r2SCAN+rVV10 run on K2 S3 Th1 (space group No. 12) finished: dNN(Th–S) = 2.80 Å, dNN(K–S) = 3.06 Å
r2SCAN run on Be3 Cs2 Se4 (space group No. 72) finished: dNN(Be–Se) = 2.27 Å, dNN(Cs–Se) = 3.62 Å
r2SCAN+rVV10 run on Br6 Na1 Tc1 Tl1 (space group No. 163) finished: dNN(Tc–Br) = 2.52 Å, dNN(Na–Br) = 2.91 Å, dNN(Tl–Br) = 3.21 Å
r2SCAN run on Pd5 Si1 Y3 (space group No. 74) finished: dNN(Pd–Si) = 2.42 Å, dNN(Y–Pd) = 2.87 Å
r2SCAN+U+rVV10 run on Ag1 Cl6 Mn1 Sr1 (space group No. 163) finished: dNN(Mn–Cl) = 2.46 Å, dNN(Ag–Cl) = 2.66 Å, dNN(Sr–Cl) = 2.88 Å
r2SCAN run on Mn4 Pt5 Rh4 (space group No. 87) finished: dNN(Mn–Pt) = 2.67 Å, shortest Rh–Rh bond length = 2.68 Å
r2SCAN+rVV10 run on Cl5 Cs2 F1 Ru1 (space group No. 107) finished: dNN(Ru–F) = 1.90 Å, dNN(Ru–Cl) = 2.30 Å, dNN(Cs–Cl) = 3.54 Å
r2SCAN+rVV10 run on Rb3 Sm2 Te6 Y1 (space group No. 12) finished: dNN(Y–Te) = 3.11 Å, dNN(Sm–Te) = 3.15 Å, dNN(Rb–Te) = 3.61 Å
r2SCAN run on Bi1 In1 O6 Ta1 (space group No. 102) finished: dNN(Ta–O) = 1.94 Å, dNN(In–O) = 2.13 Å, dNN(Bi–O) = 2.20 Å
r2SCAN run on Cu1 Ga1 Sr1 Zn1 (space group No. 160) finished: dNN(Cu–Zn) = 2.47 Å, dNN(Zn–Ga) = 2.58 Å, dNN(Sr–Cu) = 3.13 Å
r2SCAN run on Na2 Np1 Rh1 Se4 (space group No. 10) finished: dNN(Rh–Se) = 2.62 Å, dNN(Np–Se) = 2.83 Å, dNN(Na–Se) = 2.89 Å
r2SCAN run on Sc2TiCo3 (space group Cmmm) finished: dNN(Ti–Co) = 2.56 Å, dNN(Sc–Co) = 2.67 Å
r2SCAN run on Cr1 Rh3 (space group No. 59) finished: dNN(Cr–Rh) = 2.65 Å, shortest Rh–Rh bond length = 2.65 Å
r2SCAN+rVV10 run on Cs2AgYbCl6 (space group Fm-3m) finished: dNN(Yb–Cl) = 2.59 Å, dNN(Ag–Cl) = 2.68 Å, dNN(Cs–Cl) = 3.73 Å
r2SCAN run on Ag3 In3 Zr2 (space group No. 47) finished: shortest Ag–Ag bond length = 2.97 Å, dNN(Ag–In) = 3.00 Å, dNN(Zr–In) = 3.02 Å
r2SCAN run on Sc3Pd2Zn3 (space group P-62m) finished: dNN(Sc–Pd) = 2.72 Å, shortest Zn–Zn bond length = 2.72 Å
r2SCAN run on Ca1 O1 (space group No. 63) finished: dNN(Ca–O) = 2.27 Å
r2SCAN+U run on Mn1 O4 Te1 (space group No. 65) finished: dNN(Te–O) = 1.89 Å, dNN(Mn–O) = 2.08 Å
r2SCAN+rVV10 run on As3 La6 O1 P2 (space group No. 12) finished: dNN(La–O) = 2.81 Å, dNN(La–P) = 2.92 Å, dNN(La–As) = 3.00 Å
r2SCAN+U run on Ni1 O6 Sn1 Tl2 (space group No. 5) finished: dNN(Ni–O) = 2.02 Å, dNN(Sn–O) = 2.05 Å, dNN(Tl–O) = 2.11 Å
r2SCAN run on Ni2 Ti1 Zr2 (space group No. 71) finished: shortest Ni–Ni bond length = 2.38 Å, dNN(Ti–Ni) = 2.39 Å, dNN(Zr–Ni) = 2.82 Å
r2SCAN run on Ag1 La2 Zn16 (space group No. 160) finished: shortest Zn–Zn bond length = 2.59 Å, dNN(Ag–Zn) = 2.67 Å, dNN(La–Zn) = 3.11 Å, dNN(La–Ag) = 3.20 Å
r2SCAN run on Au1 Nb1 Pd1 Zn1 (space group No. 99) finished: dNN(Pd–Zn) = 2.63 Å, dNN(Au–Zn) = 2.76 Å, dNN(Nb–Pd) = 2.84 Å
r2SCAN run on Hf1 Sc1 Si4 (space group No. 38) finished: shortest Si–Si bond length = 2.37 Å, dNN(Hf–Si) = 2.71 Å, dNN(Sc–Si) = 2.71 Å
r2SCAN+rVV10 run on C2H8I3N (space group No. 56) finished: dNN(H–N) = 1.03 Å, dNN(C–H) = 1.09 Å, dNN(H–I) = 2.90 Å, shortest I–I bond length = 2.93 Å
r2SCAN+rVV10 run on Cl8 Cu2 Pd1 Tl1 (space group No. 2) finished: dNN(Cu–Cl) = 2.20 Å, dNN(Pd–Cl) = 2.32 Å, dNN(Tl–Cl) = 2.61 Å
r2SCAN+rVV10 run on Mo2 S2 Se2 Te2 W1 (space group No. 156) finished: dNN(W–S) = 2.44 Å, dNN(Mo–Se) = 2.53 Å, dNN(Mo–Te) = 2.69 Å
r2SCAN+U run on O8 Si2 U1 Y1 (space group No. 119) finished: dNN(Si–O) = 1.63 Å, dNN(U–O) = 2.23 Å, dNN(Y–O) = 2.27 Å
r2SCAN run on Ir3 Mn1 Si4 Y2 (space group No. 115) finished: dNN(Ir–Si) = 2.39 Å, dNN(Mn–Si) = 2.47 Å, dNN(Y–Si) = 3.10 Å
r2SCAN run on La1 Mg3 Sn2 (space group No. 12) finished: dNN(Mg–Sn) = 2.82 Å, dNN(La–Sn) = 3.33 Å
r2SCAN run on cubic Laves phase GdAl2 finished: shortest Al–Al bond length = 2.79 Å, dNN(Gd–Al) = 3.27 Å
r2SCAN+U run on Co1 K2 O4 Pb1 (space group No. 82) finished: dNN(Co–O) = 1.95 Å, dNN(Pb–O) = 2.09 Å, dNN(K–O) = 2.67 Å